Simulation summary

| compound | symmetry | theory | result | experimental value |
|---|---|---|---|---|
| orthorhombic PbTi2O5 | No. 59 | r2SCAN, harmonic | min ω_opt(Γ) (r2SCAN, < 0 if imaginary) 33 cm^-1; highest zone-centre mode frequency from r²SCAN, neglecting LO–TO splitting 870 cm^-1; minimum r2SCAN phonon frequency at cell-doubling zone-boundary points (negative if imaginary) 8 cm^-1; frequency of the most unstable phonon mode from r2SCAN (negative, or 0 if all modes are stable) 0 cm^-1; highest lattice vibrational frequency from the r2SCAN meta-GGA 950 cm^-1; phonon DOS centroid (r2SCAN) 350 cm^-1 | - |
| orthorhombic Be2InSbN4 | No. 31 | r2SCAN, harmonic | min ω_opt(Γ) (r2SCAN, < 0 if imaginary) 105 cm^-1; highest zone-centre mode frequency from r²SCAN, neglecting LO–TO splitting 800 cm^-1; minimum r2SCAN phonon frequency at cell-doubling zone-boundary points (negative if imaginary) 74 cm^-1; frequency of the most unstable phonon mode from r2SCAN (negative, or 0 if all modes are stable) 0 cm^-1; highest lattice vibrational frequency from the r2SCAN meta-GGA 860 cm^-1; phonon DOS centroid (r2SCAN) 463 cm^-1 | - |
| tetragonal Hg2SeS | No. 115 | r2SCAN+rVV10, harmonic | min ω_opt(Γ) (r2SCAN, < 0 if imaginary) 9 cm^-1; highest zone-centre mode frequency from r²SCAN, neglecting LO–TO splitting 231 cm^-1; minimum r2SCAN phonon frequency at cell-doubling zone-boundary points (negative if imaginary) 4 cm^-1; frequency of the most unstable phonon mode from r2SCAN (negative, or 0 if all modes are stable) 0 cm^-1; highest lattice vibrational frequency from the r2SCAN meta-GGA 270 cm^-1; phonon DOS centroid (r2SCAN) 123 cm^-1 | - |
| hexagonal V2AlB6 | No. 191 | r2SCAN, harmonic | min ω_opt(Γ) (r2SCAN, < 0 if imaginary) 166 cm^-1; highest zone-centre mode frequency from r²SCAN, neglecting LO–TO splitting 940 cm^-1; minimum r2SCAN phonon frequency at cell-doubling zone-boundary points (negative if imaginary) 72 cm^-1; highest lattice vibrational frequency from the r2SCAN meta-GGA 983 cm^-1; phonon DOS centroid (r2SCAN) 534 cm^-1; ratio of upper to lower edge energy of the lowest-energy phonon gap with the r2SCAN meta-GGA (taken as 1 if gapless) 1 | - |
| rhombohedral Tl2BaO2 | No. 166 | r2SCAN+rVV10, harmonic | min ω_opt(Γ) (r2SCAN, < 0 if imaginary) 34 cm^-1; highest zone-centre mode frequency from r²SCAN, neglecting LO–TO splitting 401 cm^-1; minimum r2SCAN phonon frequency at cell-doubling zone-boundary points (negative if imaginary) 20 cm^-1; frequency of the most unstable phonon mode from r2SCAN (negative, or 0 if all modes are stable) 0 cm^-1; highest lattice vibrational frequency from the r2SCAN meta-GGA 409 cm^-1; phonon DOS centroid (r2SCAN) 141 cm^-1 | - |
| orthorhombic CaTiO3 | Pnma | r2SCAN, harmonic | min ω_opt(Γ) (r2SCAN, < 0 if imaginary) -33 cm^-1; highest zone-centre mode frequency from r²SCAN, neglecting LO–TO splitting 813 cm^-1; minimum r2SCAN phonon frequency at cell-doubling zone-boundary points (negative if imaginary) 50 cm^-1; frequency of the most unstable phonon mode from r2SCAN (negative, or 0 if all modes are stable) -33 cm^-1; highest lattice vibrational frequency from the r2SCAN meta-GGA 813 cm^-1 | - |
| BaAg2F4 | I41/a | r2SCAN, harmonic | min ω_opt(Γ) (r2SCAN, < 0 if imaginary) -8 cm^-1; highest zone-centre mode frequency from r²SCAN, neglecting LO–TO splitting 347 cm^-1; minimum r2SCAN phonon frequency at cell-doubling zone-boundary points (negative if imaginary) -19 cm^-1; frequency of the most unstable phonon mode from r2SCAN (negative, or 0 if all modes are stable) -19 cm^-1; highest lattice vibrational frequency from the r2SCAN meta-GGA 376 cm^-1 | - |
| monoclinic CdRuO4 | No. 13 | r2SCAN, harmonic | min ω_opt(Γ) (r2SCAN, < 0 if imaginary) 59 cm^-1; highest zone-centre mode frequency from r²SCAN, neglecting LO–TO splitting 789 cm^-1; minimum r2SCAN phonon frequency at cell-doubling zone-boundary points (negative if imaginary) -94 cm^-1; frequency of the most unstable phonon mode from r2SCAN (negative, or 0 if all modes are stable) -94 cm^-1; highest lattice vibrational frequency from the r2SCAN meta-GGA 818 cm^-1 | - |
| wurtzite BeO | P63mc | r2SCAN, harmonic | min ω_opt(Γ) (r2SCAN, < 0 if imaginary) 340 cm^-1; highest zone-centre mode frequency from r²SCAN, neglecting LO–TO splitting 897 cm^-1; minimum r2SCAN phonon frequency at cell-doubling zone-boundary points (negative if imaginary) 240 cm^-1; frequency of the most unstable phonon mode from r2SCAN (negative, or 0 if all modes are stable) 0 cm^-1; highest lattice vibrational frequency from the r2SCAN meta-GGA 1112 cm^-1; phonon DOS centroid (r2SCAN) 630 cm^-1 | highest zone-centre phonon 1097 cm⁻¹ (bromellite, Raman) |
| orthorhombic Li2BaI4 | No. 66 | r2SCAN, harmonic | min ω_opt(Γ) (r2SCAN, < 0 if imaginary) 25 cm^-1; highest zone-centre mode frequency from r²SCAN, neglecting LO–TO splitting 330 cm^-1; minimum r2SCAN phonon frequency at cell-doubling zone-boundary points (negative if imaginary) 16 cm^-1; frequency of the most unstable phonon mode from r2SCAN (negative, or 0 if all modes are stable) 0 cm^-1; highest lattice vibrational frequency from the r2SCAN meta-GGA 339 cm^-1; phonon DOS centroid (r2SCAN) 119 cm^-1 | - |